The initial uptake of HfI4 after the inhibitor acetylacetone (enol) (100 Pa; a full layer wherever it stays) on clean copper (111) versus OH-terminated amorphous SiO₂ (4.1 OH/nm²) (precursor pressure of 10 Pa) was studied in transition-state theory on optB88-vdW//r2SCAN+rVV10 (no better than guessing on published processes) (remark: r2SCAN+rVV10 missed its lab check on sticking probabilities; first steps on ideal surfaces, not a film's selectivity; one patch of a glass that a learned potential made; the reference surface relaxed to a lower form; the slab has a lower form; this approach missed its lab check on selectivity; uptake on Cu(111) is rough), where its log10 of the uptake selectivity for Cu(111) over SiO₂ (ratio of rates) at 150 °C equals 0.0, its log10 of the uptake selectivity for Cu(111) over SiO₂ (ratio of rates) at 250 °C equals 0.0 and its log10 of the uptake selectivity for Cu(111) over SiO₂ (ratio of rates) at 350 °C equals -0.8.